DFT results

1. SnTiSe₄ (C2/m): PBEsol+DMFT computed band gap E_g 0.0 eV